DFT results

With PBEsol, we obtain for an Y atom occupying a Sn lattice site (YSn) in kesterite Cu2ZnSnSe4 (1 in 4) a substitution energy of -2.41 eV.

With HSE06, we obtain for a Cd atom occupying an Au lattice site (CdAu) in Hf3Au2Al (Fd-3m) (1 in 8) (remark: doubtful: it includes the strain energy of another functional's geometry) a substitution energy of 1.31 eV.

With WC, we obtain for the (11-20) surface of Y2CF2 (P-3m1) (7.3 Å film) a CBM depth below vacuum of 1.18 eV.

With PBEsol, we obtain for a neutral Co-on-Cr antisite in CrCo3 (P63/mmc) (24-atom cell) (remark: doubtful) a density of states N(E) averaged over approximately E_F ± 0.4 eV of 1.092 states/eV per atom, a near-E_F spin polarization of -10.68 %, a total magnetic moment per cell of 11.92 μB and a max. atomic spin moment m_s of 1.745 μB.

Calculations on the Y3PtPd2Sn3(10-10) surface (P-62m) (6.4 Å film) with HSEsol (remark: doubtful: it includes the strain energy of another functional's geometry) yield a surface formation energy of 1.47 J/m2.

With r2SCAN, we obtain for a (10-10) film of Co2Ni2Cu (about 8 Å thick (on the ordered crystal's own axes), with Pt for the outermost Ni) a vacuum work function of 4.61 eV.

With r2SCAN, we obtain for CsSrBi (P4/nmm) a directional harmonic mean hole mass ⟨1/m_h*⟩⁻¹ of 1.060 m_e.

Calculations on the (11-20) surface of Y2CN2O2 (P-3m1) (3.7 Å film) with r2SCAN+rVV10 yield a CBM depth below vacuum of 1.49 eV.

With r2SCAN, we obtain for the ordered CaIrGa0.5Al0.5(001) surface (C2/c) (4.2 Å film) a calculated VBM–CBM gap of 0.00 eV.

Calculations on Nb substituting for V in ZrVAg (P4/nmm) (1 in 8) with r2SCAN+SOC (remark: doubtful: it includes the strain energy of another functional's geometry) yield a substitution energy of 0.13 eV.

Calculations on the YCuP(110) surface (I4_1md) (6.9 Å film) with LDA yield a density of states N(E) averaged over approximately E_F ± 0.2 eV of 0.471 states/eV per atom.

Calculations on the AuBi(001) surface (Fddd) (11.6 Å film) with r2SCAN yield a calculated VBM–CBM gap of 0.00 eV.